harmonic transition-state theory on r2SCAN+rVV10//rev-vdW-DF2 run on the reaction CHCHCHCHCHC* → CHCHCHCHC* + CH* on Al-terminated γ-TiAl(110) (remark: the same calculation in rev-vdW-DF2 missed its lab check on barriers; the slab's lower magnetic state isn't used) finished: log10 of the forward rate constant in s⁻¹ (200 °C) = 6.5, log10 of the forward rate constant in s⁻¹ (300 °C) = 7.6, log10 of the forward rate constant in s⁻¹ (400 °C) = 8.4, log10 of the backward rate constant in s⁻¹ (300 °C, per site at unit coverages) = -1.5
HSE06 (partly with r2SCAN force constants) + T-matrix and Boltzmann transport run on cubic magnesium oxide (MgO) in Fm3̄m, gold incorporated on the magnesium sublattice, [defect] = 1×10²⁰ cm⁻³, q = -1, ignoring scattering from mobile carriers (remark: the same calculation in r2SCAN missed its lab check on dopants that give free carriers; may not be converged in the phonon mesh) finished: lattice thermal conductivity at 300 K (with only the defect's mass change) = 42.0 W/(m K)
rev-vdW-DF2 run on reaction Mo(N(CH3)2)(NH3)* → Mo(N(CH3)2)(NH2)* + H* on Mo/N-terminated β-Mo2N(001) (remark: this method puts whole depositions too far uphill) finished: reaction energy (each species adsorbed separately) = -1.08 eV
one-shot HSE06 on r2SCAN+rVV10 orbitals and geometries run on a free-standing (11-20) film of 10 cation layers cut from wurtzite (P63mc) GaN, with 1 HF taken up on each face per 29 Å² cell (remark: not checked against measurements) finished: surface energy (mean of both faces, relative to the crystal and free HF at 0 K) = 0.61 J/m², energy relative to the bulk wurtzite (P63mc) phase and free HF at 0 K = 108.8 meV per cation, energy change from the bare film (per HF taken up, negative if favorable) = -2.259 eV
r2SCAN + Boltzmann transport with a constant mean free path run on stannite-type Cu₂HgSnTe₄, crystal structure from r2SCAN (remark: this method missed its lab check; without dispersion, so weakly bound layers or chains may lie too far apart; its Fermi surface is small, so slight doping could change this greatly; it has a gap, or nearly one, in some functional, so may be no metal) finished: ordinary weak-field Hall coefficient at 295 K (negative if electron-like) (field along a) = -343 ×10⁻¹⁰ m³/C, ordinary weak-field Hall coefficient at 295 K (negative if electron-like) (field along c) = -964 ×10⁻¹⁰ m³/C, ordinary weak-field Hall coefficient at 295 K (negative if electron-like) (averaged over directions) = -550 ×10⁻¹⁰ m³/C
RPBE ΔSCF on r2SCAN+rVV10 geometries run on bare RuAl(110), surface Al atom (bonded to 6 Ru and 4 Al, and to Cl of the adsorbate; level with the adsorbate-free surface's top heavy atom) beside reacted AlMeCl2 (split into CH3AlCl (on Ru) and Cl (on Al and Ru)), coverage 1.00 per nm² (remark: its lab check passed, but had no case like this; its calibration, in a metal, may not carry over; other products may be lower) finished: core-level Al 2p3/2 binding energy (from the Fermi level, calibrated to one measured line) = 72.49 eV
RPBE//r2SCAN+rVV10 run on pristine Ru(0001), reaction Ru(chd)(CO)3 → Ru(chd)(CO)2* + CO* (Ru(chd)(CO)3 = tricarbonyl(1,3-cyclohexadiene)ruthenium), A = 1.01 nm² per cell (remark: r2SCAN+rVV10 missed its lab check on barriers) finished: activation barrier (from the adsorbed state) = 0.10 eV, transition-state energy (relative to the separated reactants) = -0.93 eV
DFT-HSE06 run on single N-for-O substitution in amorphous-phase InGaZnO₄, O site originally coordinated by Ga (1.89 Å), Zn (2.02 Å) and In (2.18 Å) (remark: a learned potential made the glass; not checked against measurements, and a related check on crystals missed; a single hole may be bound too weakly; one site in one model) finished: transition level below conduction band (+1/0) = 1.33 eV, transition level below conduction band (0/-1) = 0.89 eV, transition level above valence band (+1/0) = 1.15 eV, transition level above valence band (0/-1) = 1.59 eV
PBE0-D3(BJ)//ωB97X-D3(BJ) run on gas-phase dissociation F2 → F + F, parent molecule: fluorine (remark: not checked against measurements) finished: bond dissociation energy at 0 K = 1.44 eV
r2SCAN + Kubo-Greenwood on PBEsol geometries run on cubic titanium nitride (TiN) in Fm3̄m, randomly distributed substitutional C on N sites, concentration 6% on the nitrogen sublattice, 2.9 per 100 sites overall, frozen ions, orientationally averaged (remark: not checked against measurements) finished: residual resistivity = 2.4 μΩ cm, residual resistivity per defect concentration = 0.83 μΩ cm per % of sites
DFT-PBEsol run on tetragonal LaOs₄B₄ in P4₂/n, crystal structure from r2SCAN finished: ballistic conductance per area (across the (001) plane) = 0.429 ×10¹⁵ S/m², ballistic conductance per area (across the (100) plane) = 0.336 ×10¹⁵ S/m², ballistic conductance per area (across the (110) plane) = 0.338 ×10¹⁵ S/m², ballistic conductance per area (across the (101) plane) = 0.408 ×10¹⁵ S/m², ballistic conductance per area (across the (111) plane) = 0.394 ×10¹⁵ S/m²
r2SCAN+rVV10 run on phosphosilicate glass (P/Si molar ratio 0.125, simulated as Si₃₂P₄O₇₄), reaction P-O + H2O → P-OH + H-O of one molecule with one P-O bond, after reaction at one typical site with bond length 1.54 Å, attacked P bound to 4 O, leaving O bound to 1 P and 1 Si with a bond angle of 157° (remark: the glass is a bond-switching model) finished: distance from the attacked P to the leaving O = 2.77 Å, distance from the attacked P to the molecule's O = 1.56 Å, distance from the molecule's O to the transferred H = 2.95 Å, distance from the leaving O to the transferred H = 0.99 Å
HSE06 on r2SCAN geometries run on amorphous oxide with a metal composition of In:Ga:Zn = 2:2:1, O atom (bonded to 3 In; 3.27 Å from the defect) at interstitial H (charge -1; as a hydroxyl; nearest metals Zn at 2.4 Å, In at 2.7 Å, In at 2.8 Å, Ga at 2.9 Å and In at 3.1 Å) (remark: such values missed their lab check; a learned potential made the glass; metals trap two of the electrons, and in HSE06 such forms are almost never as stable as charge +1) finished: quadrupole coupling C_Q of ¹⁷O = 4.44 MHz
B3LYP-D4/C-PCM run on third transition state in the aqueous cleavage of the Si-O bond of Si(OSiH3)F2-OSiH3 (a cluster model of SiO2) by F⁻, 3 further explicit waters, etchant at 1 mol/L, associative path; at this point: 3 H transfers finished: Si-O distance (bond to the leaving group) = 1.827 Å, magnitude of the imaginary frequency = 606 cm-1
DFT (LDA) run on rutile TiO2 with 1 Zn for Ti and 1 W for Ti in 8 formula units, lowest arrangement found, stress-free, space group Cm, the ideal rutile cell's axes a ≤ b (remark: the same calculation in r2SCAN+rVV10 missed its lab check; functionals give different space groups; the cell is polar, so this may be a frozen ferroelectric's response; undoped rutile TiO2 comes out much too soft) finished: soft-mode frequency along a = 37 cm-1, soft-mode frequency along b = 37 cm-1, soft-mode frequency along c = 128 cm-1, soft-mode share of the ionic permittivity along a = 0.32, soft-mode share of the ionic permittivity along b = 0.32, soft-mode share of the ionic permittivity along c = 0.21
r2SCAN+rVV10//rev-vdW-DF2 run on transfer of the cyclo-CCHCHCHCH ligand from the Rh adatom of Rh(cyclo-CCHCHCHCH)* to the Rh(111) surface (remark: this method puts whole depositions too far uphill; the slab's lower magnetic state isn't used) finished: reaction energy (each species adsorbed separately) = 0.91 eV
rev-vdW-DF2 run on vaporization of solid ZnCl₂ according to 2 ZnCl₂(s) → Zn₂Cl₄(g), layered solid with P42/nmc symmetry and 2 formula units per primitive unit cell (remark: this method missed its lab check on differences between like compounds; probably too high, as the crystal has no thermal expansion or disorder) finished: sublimation entropy at 298 K and 1 bar = 216 J/(mol K)
HSE06 ΔSCF on r2SCAN+rVV10 geometries run on bare monoclinic ZrO2(-111), C atom (in C4F4; bonded to F and C, and to O of the surface) of reacted hexafluorobutadiene (split into C4F4 (on O and Zr) and 2 × F (on Zr)), coverage 0.75 per nm² (remark: its lab check passed, but had no case like this; other products may be lower; less sure, as electrons probably drifted into a level that the hole pulls down) finished: core-level C 1s binding energy (from the vacuum level of the adsorbate-free surface, calibrated to one measured line) = 295.50 eV
ωB97M-V/SMD//B3LYP-D4 run on the intermediate in the aqueous cleavage of the Hf-O bond of Hf(OH)3-OHf(OH)3 (a cluster model of HfO2) by F⁻, 3 further explicit waters, etchant at 1 mol/L, a path on which the metal first binds the new group; at this point: with the bond whole and a new group other than water on the metal finished: Hf-O Wiberg bond order (bond to the leaving group) = 0.46, intrinsic atomic orbital charge on the central Hf = 1.73 e, intrinsic atomic orbital charge on the leaving O = -0.82 e, Hf-F Wiberg bond order (new bond) = 0.55
DFT-PBEsol run on Cu3 cluster on Ti(0001), most favorable adsorption geometry found, cluster unreacted with the surface (remark: the same calculation in r2SCAN+rVV10 missed its lab check; the program warned about an electronic state; the slab's magnetism may be an artefact) finished: binding energy per atom against isolated adatoms (positive if bound) = 0.16 eV, energy to detach one atom as an isolated adatom = 0.25 eV, energy per atom relative to the bulk metal = 0.03 eV, binding energy per atom against free atoms (positive if bound) = 4.04 eV
PBE0-D3(BJ)//ωB97X-D3(BJ) run on unimolecular decomposition of IrO₂H(g) to IrO₂(g) and H(g) (remark: not checked against measurements) finished: bond dissociation energy at 0 K = 3.42 eV
HSE06-D3(BJ)//r2SCAN+rVV10 run on Ge(110):H (1 H per top Ge), etch step (*Ge)(*GeH)2GeH + HF(g) + H2O(g) → (*Ge)(*GeH)2GeF + H2(g) + H2O(g) (HF replacing H, with H2O as the proton's relay), simulation cell of 1.36 nm² (remark: its k-points omit Γ, so the gap may be too wide) finished: lowest unoccupied level of the slab (after the step, with any gaseous product gone, relative to vacuum) = -2.89 eV
DFT-HSE06 run on alpha-Si3N4 in P31c, Zr on Si's site, on the 6c site with 4 N neighbours at a mean 1.74 Å (remark: less sure for a partly filled d or f shell; the carriers may be the host's own; a charge may not be stable; the host's gap may be too narrow) finished: transition level above valence band (-1/-3) = 5.54 eV, transition level below conduction band (-1/-3) = 0.60 eV, transition level above valence band (-3/-4) = 5.68 eV, transition level below conduction band (-3/-4) = 0.45 eV
LAK on r2SCAN geometries run on SiGe (F-43m) with In on 3.12% of the Si sites (7.3×10²⁰ cm⁻³), ordered alloy, periodic array of neutral dopants, at the undoped r2SCAN lattice, no spin-orbit coupling (remark: not checked against measurements) finished: number of free holes per dopant = 1
PBE0-D3(BJ) run on the gas-phase reaction Ru(CO)4(OH2) → Ru(CO)3(OH2) + CO finished: Ru-C distance to the leaving ligand in the reactant = 1.946 Å, total Wiberg-Mayer bond order to the leaving ligand = 0.80, relaxed force constant of the bond that breaks = 206 N/m, Bader charge on the leaving ligand in the reactant = -0.22 e, electronic dissociation energy to unrelaxed fragments = 173 kJ/mol
rev-vdW-DF2 on r2SCAN+rVV10 geometries run on single Pt atom on freestanding monolayer 1H-WSe₂ with a V_W defect (remark: the same calculation in r2SCAN+rVV10 missed its lab check) finished: binding energy (at its deepest site, against the free atom, positive if bound) = 7.61 eV, energy relative to the free atom (at the transition state for passing through) = -7.51 eV, energy relative to an adatom on the pristine sheet (at its deepest site) = -4.95 eV, energy relative to an adatom on the pristine sheet (at the transition state for passing through) = -4.84 eV
HSE06 on r2SCAN geometries run on amorphous Ga₂O₃, O atom (bonded to 3 Ga; 2.51 Å from the defect) at an O vacancy holding one H (charge +1; as H on metal; the missing O was bonded to 3 Ga; nearest metals Ga at 1.7 Å, Ga at 2.0 Å, Ga at 2.0 Å, Ga at 2.9 Å and Ga at 3.1 Å) (remark: such values missed their lab check; a learned potential made the glass) finished: quadrupole coupling C_Q of ¹⁷O = 6.98 MHz
LDA + Landauer transport run on Ru at the Σ5 [001] symmetric tilt grain boundary with (310) boundary plane in fcc Cu, substitutional (Cu replaced), solute loading 1.24 atoms per nm² (remark: the same calculation in r2SCAN missed its lab check on pure metals' clean boundaries; what a magnetic solute adds depends strongly on the functional; the functionals differ on the solute's moment; may not be converged; its magnetic state is unsure) finished: specific resistance of one spin channel alone (spin up) = 0.623 fΩ m², specific resistance of one spin channel alone (spin down) = 0.623 fΩ m²
rev-vdW-DF2 run on orthorhombic palladium tetrafluoride (PdF₄) in Fdd2 finished: shortest F-F distance = 2.710 Å, shortest F-Pd distance = 1.862 Å
DFT-r2SCAN run on Hf₀.₅Zr₀.₅O₂ (Pca2₁), (111)-oriented film at 0% biaxial strain, single Hf₁₆Zr₁₆O₆₄ special quasirandom structure, lowest unconstrained polarization-switching path found for 32 formula units (remark: not checked against measurements) finished: switching barrier = 62.1 meV per formula unit
DFT (LDA) run on polar orthorhombic (Pca21) HfO2 with In on 6.25% of the cation sites and Ta on 6.25% of the cation sites, stress-free, one quasi-random Hf28In2Ta2O64 cell finished: mean static permittivity (at fixed strain) = 21.5, static permittivity along the long axis a (at fixed strain) = 19.3, static permittivity along b (at fixed strain) = 23.8, static permittivity along the polar axis c (at fixed strain) = 21.3
r2SCAN-D4//ωB97X-D3(BJ) run on gas-phase ion-pair formation e⁻ + MoEtCl3 → MoCl3⁻ + C2H5⁺ + e⁻ (remark: not checked against measurements) finished: thermochemical threshold energy at 0 K = 8.18 eV